hexagonal antiperovskite Ba3SbN, native Ba interstitial (Ba(i)) / r2SCAN+rVV10 with HSE06 band edges / (+2/+1) thermodynamic transition level above the valence band edge: 0.80 eV / (+2/+1) thermodynamic transition level below the conduction band edge: 0.63 eV
theta-Al2O3 (space group C2/m), Hf on Al's site next to a vacancy of O / r2SCAN meta-GGA (remark: Hf_Al–v_O(+3) is lower with its parts further apart) / (+3/+1) thermodynamic transition level above the valence band edge: 1.78 eV